Calculated properties

G0W0@ωB97X-D3(BJ)//ωB97X-D3(BJ) gives gaseous GeEt4 (name: tetraethylgermane) (remark: not checked against measurements) a binding energy of occupied level 12 (counted from the highest, with levels of like energy grouped) of 20.6 eV, a binding energy of occupied level 13 (counted from the highest, with levels of like energy grouped) of 23.8 eV and a binding energy of occupied level 14 (counted from the highest, with levels of like energy grouped) of 24.3 eV.